Simulation summary

* bare W(110), (cyclopentadienyl)tris(dimethylamido)hafnium adsorbed on a full inhibitor layer of 1,2,4-triazole (bound by triazole → C2H3N3*; 2.7 per nm²), less one molecule per cell,, 1.48 nm² cell, gas at 10 Pa: transition-state theory on optB88-vdW//r²SCAN+rVV10 (remark: not checked against measurements; with estimated vibrations) log10 of the fractional coverage of physisorbed or chemisorbed intact molecules in equilibrium with the gas at 250 °C, not counting reactions -0.1
* amorphous HfO$_2$ on an amorphous In$_3$GaZn$_2$O$_8$ substrate, In atom (bonded to 6 O at 2.07 to 2.38 Å; 4.7 Å into the amorphous In3GaZn2O8 from the interface) in a stack: PBEsol ΔSCF on HSE06 geometries (remark: atoms' shifts narrowly missed their lab check; one small model of the interface) indium 3d binding energy minus its average over the interior of the amorphous In$_3$GaZn$_2$O$_8$ layer 0.08 eV, initial-state component of the indium 3d chemical shift from the mean peak position inside the amorphous In$_3$GaZn$_2$O$_8$ 0.10 eV, final-state term of ΔE$_B$(In 3d) relative to the mean line inside the a-In$_3$GaZn$_2$O$_8$ -0.02 eV
* bare (0001) surface of α-Al$_2$O$_3$, ordered monolayer of the phosphonic acid C11H25O4P (R-PO(OH)2 → RPO3H* + H*, R = 11-hydroxyundecyl, H* on a surface anion), molecular coverage 5.11 nm⁻², 1 per periodic cell: rev-vdW-DF2 (remark: protons moved, so the layer isn't quite the equation's product; includes a rearrangement of the surface) number of gauche defects in the tails 0 per cell, mean number of adsorbate–substrate bonds 3 per molecule, average length of the bonds between the molecule's oxygen and surface aluminum 1.84 Å
* interstitial F in a stack of orthorhombic Hf0.5Zr0.5O2 between TiN(111) electrodes with 5.6 more O per nm², N = 6.3×10¹³ cm⁻², 2.4 Å from the electrode's outermost plane at interface 1: DFT (PBEsol) (remark: one site in one model; the oxide holds a little charge at the Fermi level; only its sign was checked against measurements) electron barrier shift (positive for an increase in effective work function) 0.11 eV